Computed values

ordered In0.5Ga0.5BiS (space group Cm), under +1.12% shear between [001] and [010]; SevenNet-0+D3(BJ) (machine-learned potential); softest optical mode frequency at q = 0 (negative if unstable): 23.08 cm-1
LuTi2InC (space group P4/mmm), on the lattice of ScTi2InC; PBEsol; softest optical mode frequency at q = 0 (negative if unstable): 118.4 cm-1